- La4GeAs2 (I-42d): r²SCAN+rVV10 nearest neighbours (La–As) 3.03 Å, nearest neighbours (La–Ge) 3.05 Å
- silver bismuth selenide (No. 43): r²SCAN+rVV10 nearest neighbours (Bi–Se) 2.76 Å, nearest neighbours (Ag–Se) 2.77 Å
- CsNpS<sub>2</sub>O<sub>8</sub> (No. 14): r²SCAN nearest neighbours (S–O) 1.47 Å, nearest neighbours (Np–O) 2.46 Å, nearest neighbours (Cs–O) 3.13 Å
- calcium platinum silicide CaPt<sub>2</sub>Si<sub>3</sub> (No. 12): r²SCAN nearest neighbours (Pt–Si) 2.39 Å, nearest neighbours (Si–Si) 2.44 Å, nearest neighbours (Ca–Si) 3.03 Å, nearest neighbours (Ca–Pt) 3.09 Å
- MnAu<sub>4</sub>Zn<sub>5</sub> intermetallic (No. 123): r²SCAN nearest neighbours (Au–Zn) 2.69 Å, nearest neighbours (Mn–Zn) 2.69 Å
- La<sub>2</sub>RhAgAu intermetallic (No. 11): r²SCAN nearest neighbours (Rh–Ag) 2.78 Å, nearest neighbours (La–Rh) 2.84 Å, nearest neighbours (Ag–Au) 2.94 Å
- La10Ge3P3 (P-62m): r²SCAN nearest neighbours (La–P) 2.99 Å, nearest neighbours (La–Ge) 3.04 Å, nearest neighbours (La–La) 3.09 Å
- C<sub>13</sub>H<sub>15</sub>ClINO<sub>2</sub> (No. 2): r²SCAN+rVV10 nearest neighbours (H–O) 0.98 Å, nearest neighbours (H–N) 1.04 Å, nearest neighbours (C–H) 1.08 Å, nearest neighbours (C–C) 1.35 Å, nearest neighbours (C–I) 2.10 Å, nearest neighbours (H–Cl) 2.13 Å
- CuCsICl<sub>6</sub> (No. 1): r²SCAN+rVV10 nearest neighbours (Cu–Cl) 2.20 Å, nearest neighbours (I–Cl) 2.42 Å, nearest neighbours (Cs–Cl) 3.40 Å
- lanthanum cobalt silicide La<sub>2</sub>Co<sub>3</sub>Si (No. 166): r²SCAN nearest neighbours (Co–Si) 2.47 Å, nearest neighbours (La–Co) 2.73 Å
- Zr<sub>3</sub>Tc<sub>2</sub>Cu intermetallic (No. 123): r²SCAN nearest neighbours (Zr–Tc) 2.78 Å, nearest neighbours (Zr–Cu) 2.86 Å
- sodium strontium silver antimonide Na<sub>2</sub>SrAg<sub>2</sub>Sb<sub>2</sub> (No. 166): r²SCAN+rVV10 nearest neighbours (Ag–Sb) 2.78 Å, nearest neighbours (Na–Ag) 3.19 Å, nearest neighbours (Sr–Sb) 3.50 Å